{"formula": "Nb2N", "sg": "P-31m", "case": "Ag impurity, Δμi ≤ 0 and vacancy E_f ≥ 0 as the only bounds on the rich limits, no limits from other compounds", "xc": "optB86b-vdW on r2SCAN geometries", "remark": "the same calculation in r2SCAN missed its lab check", "equilibrium activation energy of diffusion by Nb vacancies, from its most stable site (Nb-rich) [eV]": 6.05, "equilibrium activation energy of diffusion by Nb vacancies, from its most stable site (N-rich) [eV]": 4.47}
{"formula": "NbN", "sg": "P-6m2", "case": "dissolved Al, rich limits set by the pure elements or spontaneous vacancies, ignoring other compounds", "xc": "RPBE on r2SCAN geometries", "remark": "the same calculation in r2SCAN missed its lab check", "equilibrium activation energy of diffusion by Nb vacancies, from its most stable site (Nb-rich) [eV]": 5.13, "equilibrium activation energy of diffusion by Nb vacancies, from its most stable site (N-rich) [eV]": 3.22}